{"formula": "MoP", "sg": "P-6m2, no. 187", "case": "vacancy-assisted Li migration, on the Mo sublattice, in a pair with one Mo vacancy", "xc": "optB86b-vdW on r2SCAN geometries", "remark": "not checked against measurements; a structure wasn't relaxed in its final electronic state; a saddle isn't fully relaxed; activation energies built on it missed their lab check", "migration barrier within the (001) plane [eV]": 3.89, "upper limit on the migration energy for diffusion in all three dimensions [eV]": 5.32, "peak energy of the highest impurity–vacancy exchange step, measured from the most strongly bound impurity–vacancy pair [eV]": 0.66}
{"formula": "fluorinated h-La2O3(0001) with F, rearranged, in which 0.8 O/nm² have each become 2 F", "case": "reaction O(surface) + 2 HF(g) → 2 F(surface) + H2O(g), 1.20 nm² slab cell", "xc": "r2SCAN+rVV10", "remark": "not checked against measurements", "mean ΔE_rxn from zero up to this coverage [eV]": -1.95}
{"formula": "amorphous gallium zinc oxide (5:1 Ga:Zn) with one O replaced by Cl", "case": "mean across sites", "xc": "r2SCAN", "remark": "a learned potential made the glass; not checked against measurements; a lower hop is often missed; one hop doesn't show how mobile it is", "lowest Cl hopping barrier, q = +1 [eV]": 1.64}
{"formula": "HfO4Zr", "sg": "Pc, no. 7", "case": "N_O–Sc_Hf center, ordered alloy, lowest-energy configuration for each charge state", "xc": "r2SCAN", "remark": "not checked against measurements", "defect relaxation volume for q = 0 [Å³]": 4.5, "slope of the defect formation energy versus biaxial strain in the (001) plane (tensile positive) for charge state 0 [meV/%]": -23, "strain derivative of the defect formation energy under uniaxial tension along [100], charge state 0 [meV/%]": 57}
{"formula": "diamond cubic Si", "sg": "Fd-3m", "case": "Mo on Si's site, charge -1, 1 unpaired electron, no free-carrier scattering, 1e20 defects/cm³", "xc": "HSE06 (partly with r2SCAN force constants) + T-matrix and Boltzmann transport", "remark": "the same calculation in r2SCAN missed its lab check on dopants that give free carriers; leaves out scattering by the defect's spin or reorientation; from a small supercell, whose images affect the defect strongly; the force constants are rough", "mean defect scattering rate of 1 THz phonons [ns⁻¹]": 0.32, "mean defect scattering rate of 1.5 THz phonons [ns⁻¹]": 2.1, "mean defect scattering rate of 2 THz phonons [ns⁻¹]": 14, "mean defect scattering rate of 3 THz phonons [ns⁻¹]": 180, "mean defect scattering rate of 4 THz phonons [ns⁻¹]": 150, "mean defect scattering rate of 6 THz phonons [ns⁻¹]": 110}
{"formula": "O2Si", "sg": "P41212, no. 92", "case": "low-cristobalite structure, sheared along [100] on the (010) plane, other five stress components relaxed", "xc": "r2SCAN", "linear-elastic shear modulus [GPa]": 27.9}
{"formula": "reaction Ir(MeCp)(cod)* → Ir(MeCp)* + cod* on Ir(111) precovered with 1.2 (MeCp) per nm²", "case": "1.61 nm² cell, cod: 1,5-cyclooctadiene", "xc": "optB88-vdW//rev-vdW-DF2", "remark": "the same calculation in rev-vdW-DF2 missed its lab check on clean surfaces' barriers; a lower path, on which other bonds change too, may exist; DFT didn't follow the whole path", "activation energy from the adsorbed reactant [eV]": 2.19, "TS energy vs. gas-phase reactant [eV]": 0.79}
{"formula": "wurtzite Al0.67Sc0.33N(0001) capacitor with short-circuited Mo(110) electrodes", "case": "8 cation planes thick, ordered alloy with zigzag chains of the rarer cation, bcc Mo strained to fit the film, abrupt single-domain model, with W in place of the metal of the electrode's first plane at its top interface, polarized away from the top interface, planes counted from the interface that the polarization points away from", "xc": "r2SCAN+rVV10", "remark": "not checked against measurements", "out-of-plane component of the cation–anion relative polar displacement for cation layer 7 [Å]": 0.52, "out-of-plane component of the cation–anion relative polar displacement for cation layer 8 [Å]": 0.55}
{"formula": "CH3CHOH adsorbate on Rh(111) precovered with acetylacetonate (acac) at an areal density of 1.9 nm⁻²", "case": "1.57 nm² cell, acac: acetylacetonate", "xc": "optB88-vdW//rev-vdW-DF2", "remark": "the same calculation in rev-vdW-DF2 missed its lab check on clean surfaces", "formation energy E_f with respect to gaseous CH4, H2O and H2 [eV]": 1.32}
{"formula": "amorphous In-Ga-Zn oxide (In:Ga:Zn = 2:3:1)", "case": "O atom (bonded to 2 In and 1 Zn; 2.76 Å from the defect) at interstitial H (charge +1; as a hydroxyl; nearest metals Zn at 2.5 Å, Ga at 2.6 Å, In at 2.6 Å, In at 2.7 Å and In at 2.7 Å)", "xc": "HSE06 on r2SCAN geometries", "remark": "such values missed their lab check; a learned potential made the glass", "oxygen-17 quadrupolar coupling C_Q [MHz]": 5.54}
{"formula": "OH/H-terminated AlN(10-10) (one OH on each surface Al, one H on each surface N)", "case": "band of the Al-O stretch of OH bonded to Al (mixed with the motion of the slab's own bonds; one mode per cell) at the reacting site after the step O-H* + Hf(NMe2)4 → O-Hf(NMe2)3* + HNMe2, 0.9 nm² per periodic cell", "xc": "rev-vdW-DF2", "remark": "the product may have lower forms", "harmonic frequency ω [cm^-1]": 761}
{"formula": "Ti(OiPr)4 adsorbed on hydroxylated rutile SnO2(110), with 4.7 terminal OH and 4.7 bridging OH per nm²", "case": "coverage 0.58 per nm², intact", "xc": "r2SCAN+rVV10", "remark": "at best metastable, as a reacted form is lower in r2SCAN+rVV10", "deformation energy of the substrate [eV]": 0.69, "adsorbate distortion energy [eV]": 0.57, "interaction energy of adsorbate and substrate frozen in their adsorbed geometries [eV]": -2.82, "ΔEc,nl on adsorption (nonlocal dispersion term) [eV]": -0.84}
{"formula": "5-cation-layer free-standing R3 HfO2(111) slab", "case": "indexed on a 5.1 × 5.1 × 5.1 Å cell, with 2 × (O replaced by NH) on each face per 44 Å² cell, faces named by its polarization as cut", "xc": "one-shot HSE06 on r2SCAN+rVV10 orbitals and geometries", "remark": "not checked against measurements", "E(parent bulk) − E(monoclinic P21/c bulk) [meV per cation]": 211.0}
{"formula": "zinc-blende GeSi", "sg": "F-43m, no. 216", "case": "Nb_Si, an ordered alloy, charge +1, atom: Si with 4 Ge at 2.41 to 2.49 Å and 1 Nb at 3.17 Å, 3.2 Å from the defect", "xc": "r2SCAN ΔSCF", "remark": "such values missed their lab check; one k-point can split like atoms by about 0.3 eV; the frozen core may make Si's shifts 10 to 20% too large", "Si 2p core-level shift relative to the perfect crystal [eV]": 0.33, "Si 2p BE shift due to initial-state effects, relative to the perfect lattice [eV]": 0.41, "final-state term of the Si 2p CLS (referenced to the defect-free bulk) [eV]": -0.08}
{"formula": "GaInO4Zn", "sg": "R3m, no. 160", "case": "K_In, ordered model, q = -2", "xc": "HSE06 (partly with r2SCAN force constants) + T-matrix", "remark": "not checked against measurements; the defect's scattering is probably a little low; a charged defect's resonance can depend on the cell's size; the real, disordered material conducts heat much less well", "frequency of the lowest phonon-scattering resonance, sharp or broad, determined from scattering phase shifts [THz]": 2.5}
{"formula": "amorphous indium-zinc oxide (1:3 In:Zn)", "case": "In atom (with a share of the trapped electrons; neighbours O at 2.20, 2.28, 2.29, 2.30 and 2.47 Å; nearest metal Zn at 2.68 Å; 2.16 Å from the defect) at an O vacancy holding one H (charge -1; as H on metal; the missing O was bonded to 1 In and 3 Zn; nearest metals Zn at 1.9 Å, Zn at 2.0 Å, Zn at 2.1 Å, In at 2.2 Å and Zn at 3.1 Å)", "xc": "HSE06 on r2SCAN geometries", "remark": "such values missed their lab check, which had only other elements; a learned potential made the glass; it may ionize in a larger cell; metals trap two of the electrons, and in HSE06 such forms are almost never as stable as charge +1", "indium-115 quadrupolar coupling C_Q [MHz]": -268, "asymmetry parameter η of the electric field gradient tensor": 0.55}